Computed values

[r2SCAN + T-matrix and Boltzmann transport] cubic BN, Cu substituting for B, charge state -2, free-carrier scattering neglected, defect concentration 1 × 10²⁰ cm⁻³ (remark: this method missed its lab check on dopants that give free carriers; the defect's scattering is probably a little low): relative decrease in lattice thermal conductivity κ_L at 300 K = 59 %, increase in thermal resistivity at 300 K = 1.8 m K/kW
[r2SCAN + T-matrix and Boltzmann transport] 3C-SiC in F-43m, interstitial Cu, charge +1, no free-carrier scattering, 1e20 defects/cm³ (remark: this method missed its lab check on dopants that give free carriers; the defect's scattering is probably a little low; may not be converged in the phonon mesh): relative decrease in lattice thermal conductivity κ_L at 300 K = 55 %, increase in thermal resistivity at 300 K = 2.4 m K/kW
[PBEsol (partly with r2SCAN force constants) + T-matrix and Boltzmann transport] m-HfO2, Ca substituting for Hf, direction-averaged, q = -2, n_def = 1e20 cm⁻³, carrier-phonon scattering not included (remark: the same calculation in r2SCAN missed its lab check on dopants that give free carriers; the defect's scattering is probably a little low; the host's anharmonic force constants fit less well than usual): relative decrease in lattice thermal conductivity κ_L at 300 K = 12 %, increase in thermal resistivity at 300 K = 10 m K/kW
[PBEsol (partly with r2SCAN force constants) + T-matrix and Boltzmann transport] wurtzite AlN in P63mc, Ta on Al's site, neutral, 2 unpaired electrons, 1e20 defects/cm³, averaged over directions (remark: the same calculation in r2SCAN missed its lab check; leaves out scattering by the defect's spin or reorientation): relative decrease in lattice thermal conductivity κ_L at 300 K = 70 %, increase in thermal resistivity at 300 K = 7.4 m K/kW
[HSE06 (partly with r2SCAN force constants) + T-matrix and Boltzmann transport] C in Fd-3m, interstitial Mo, neutral, 1e20 defects/cm³ (remark: the same calculation in r2SCAN missed its lab check; from a small supercell, whose images affect the defect strongly): relative decrease in lattice thermal conductivity κ_L at 300 K = 83 %, increase in thermal resistivity at 300 K = 1.9 m K/kW
[r2SCAN + T-matrix and Boltzmann transport] ZnInGaO4 in R3m, rhombohedral, As substituting for In, ordered structural model, uncharged defects at 1 × 10²⁶ m⁻³, orientation-averaged (remark: this method missed its lab check; the real, disordered material conducts heat much less well; probably a little high, from the phonon mesh): relative decrease in lattice thermal conductivity κ_L at 300 K = 16 %, increase in thermal resistivity at 300 K = 7.8 m K/kW
[PBEsol (partly with r2SCAN force constants) + T-matrix and Boltzmann transport] zinc-blende GeSi in F-43m, In on Ge's site, ordered model, charge -1, no free-carrier scattering, 1e20 defects/cm³ (remark: the same calculation in r2SCAN missed its lab check on dopants that give free carriers; the real, disordered material conducts heat much less well): relative decrease in lattice thermal conductivity κ_L at 300 K = 49 %, increase in thermal resistivity at 300 K = 8.8 m K/kW
[r2SCAN + T-matrix and Boltzmann transport] bixbyite In2O3 in Ia-3, Ag on In's site, C2-symmetric In site, neutral, 1e20 defects/cm³ (remark: this method missed its lab check; the change in the bonds probably reaches beyond the atoms calculated): relative decrease in lattice thermal conductivity κ_L at 300 K = 5.2 %, increase in thermal resistivity at 300 K = 4.1 m K/kW
[PBEsol (partly with r2SCAN force constants) + T-matrix and Boltzmann transport] α-Al2O3 in R-3c, interstitial Ni, charge +2, 2 unpaired electrons, no free-carrier scattering, 1e20 defects/cm³, averaged over directions (remark: the same calculation in r2SCAN missed its lab check on dopants that give free carriers; the defect's scattering is probably a little low; leaves out scattering by the defect's spin or reorientation): relative decrease in lattice thermal conductivity κ_L at 300 K = 22 %, increase in thermal resistivity at 300 K = 8.0 m K/kW
[HSE06 (partly with r2SCAN force constants) + T-matrix and Boltzmann transport] beta-Ga2O3 in C2/m, monoclinic, As substituting for O, threefold-coordinated O site with two tetrahedral Ga neighbors, +1 charge state, free-carrier scattering neglected, defect concentration 1×10²⁰ cm⁻³, directionally averaged (remark: the same calculation in r2SCAN missed its lab check on dopants that give free carriers; the defect's scattering is probably a little low; probably a little high, from the phonon mesh): relative decrease in lattice thermal conductivity κ_L at 300 K = 23 %, increase in thermal resistivity at 300 K = 18 m K/kW
[PBEsol (partly with r2SCAN force constants) + T-matrix and Boltzmann transport] wurtzite GaN in P63mc, interstitial Ni, charge +2, 2 unpaired electrons, no free-carrier scattering, 1e20 defects/cm³, averaged over directions (remark: the same calculation in r2SCAN missed its lab check on dopants that give free carriers; the defect's scattering is probably a little low; leaves out scattering by the defect's spin or reorientation): relative decrease in lattice thermal conductivity κ_L at 300 K = 53 %, increase in thermal resistivity at 300 K = 5.1 m K/kW
[HSE06 (partly with r2SCAN force constants) + T-matrix and Boltzmann transport] β-Si3N4 in P63/m, hexagonal, Mn substituting for Si, q = -2, S = 5/2, n_def = 1×10²⁰ cm⁻³, without phonon–carrier scattering, orientational average (remark: the same calculation in r2SCAN missed its lab check on dopants that give free carriers; the defect's scattering is probably a little low; leaves out scattering by the defect's spin or reorientation; may not be converged in the phonon mesh; this method makes the pure crystal's conductivity far too high; a defect's relative effect may be much too large): relative decrease in lattice thermal conductivity κ_L at 300 K = 64 %